Within DFT-PBEsol, In4P3Sb (Pmm2) is found to have a bulk modulus K of 58 GPa.

Within DFT-PBEsol, HgZnSe2 (P63mc) is found to have a ΔE_f of -0.40 eV atom⁻¹.

AgAlS2 (R-3m) (-1% biaxial strain in the (0001) plane) was studied in WC, where its E_strain equals 1.673 meV/atom and its mean in-plane stress σ_∥ (positive = tensile) equals -1.413 GPa.

Within DFT-PBEsol, Sn2SiGe2 (Imm2) is found to have a bulk modulus K of 58 GPa.

In4GaP4As (Imm2) was studied in r²SCAN+SOC, where its V/N equals 25.1 Å3/atom.

Ba2V3O9 (P21) (uniaxial [001] strain of +0.75%) was studied in DFT-HSE06, where its calculated E_g equals 2.87 eV.

MgZn3S2Te2 (Amm2) was studied in DFT-PBEsol (remark: doubtful), where its static dielectric constant equals 10.2.

Within MACE-MPA-0 (machine-learned potential), Ni3Bi (Fmmm) is found to have a highest zone-center phonon frequency of the computed cell of 195.7 1/cm.

Within vdW-DF2, CdInSbS (R3m) is found to have a lowest zone-center optical phonon frequency (negative if imaginary) of 32.87 1/cm.

Within DFT-r2SCAN, HgZn2Se3 (Imm2) is found to have a lowest zone-center optical phonon frequency (negative if imaginary) of 32.22 1/cm, a direction-averaged lattice contribution to the thermal conductivity at 300 K of 2.622 W/mK and an isotropic average of the lattice thermal conductivity tensor at 300 K in the absence of isotopic disorder of 2.649 W/mK.

Within B3LYP, AlBP2 (P-4m2) (-0.5% biaxial strain in the (001) plane) is found to have a calculated direct band gap of 2.260 eV.

Within MACE-MPA-0+D3(BJ) (machine-learned potential), CuH4WNS4 (I-4) is found to have a lowest zone-center optical phonon frequency (negative if imaginary) of -193.2 1/cm.

Cs3Au2Br (Immm) (at 4 GPa) was studied in DFT (LDA), where its V/N equals 32.7 Å3/atom.

Within PET-OMAD-S (machine-learned potential), K2NiCl4 (P4/mmm) is found to have a lowest zone-center optical phonon frequency (negative if imaginary) of 72.68 1/cm.

GaAlS2Se (Cm) (+0.5% biaxial strain in the (100) plane) was studied in HSE12, where its calculated direct band gap equals 3.450 eV, its E_strain equals 0.319 meV/atom and its mean in-plane stress σ_∥ (positive = tensile) equals 0.436 GPa.

SrCaRu4P4 (Cmmm) was studied in DFT-PBEsol, where its DOS near E_F (about ±0.4 eV) equals 0.316 states/eV per atom, its polycrystalline shear modulus in the Voigt-Reuss-Hill approximation equals 74.97 GPa, its E_Hill equals 177.3 GPa, its highest zone-center phonon frequency of the computed cell equals 417.2 1/cm, its excess enthalpy over a mechanical mixture of I4/mmm SrRu2P2 and I4/mmm CaRu2P2 equals 16.28 meV/atom and its ν_H equals 0.182.